First-principles data

Task: estimate the OFR2 result for neutral zinc on the silicon site (site 3 of 3) in tetragonal ZnPt₃Ca₂Si₄ [P4̄m2, No. 115] (40-atom supercell, referenced to the pure elements) (remark: doubtful: it includes the strain energy of another functional's geometry).
Answer: ΔEf 0.57 eV

Task: estimate the r²SCAN result for neutral mercury on the aluminum site in orthorhombic AlHg₂KS₄ [I222, No. 23] (periodic cell with 32 atoms).
Answer: average outward displacement of the defect's nearest neighbors 0.237 Å and maximum change in position of a host atom 0.245 Å